Simulation summary

PBEsol on HSE06 geometries gives Zr on Hf's site next to interstitial O in monoclinic HfO2 (space group P21/c) (charge +1, spin 1/2, about C1 symmetry, nucleus: Hf with 8 O at 2.06 to 2.58 Å, 2.58 Å from the atom with the most spin) (remark: this charge is never the stable one; the isotropic part lacks core polarization) an isotropic ¹⁷⁷Hf hyperfine coupling a of -3.84 MHz and an axial ¹⁷⁷Hf hyperfine coupling b (A∥ = a + 2b) of -0.13 MHz.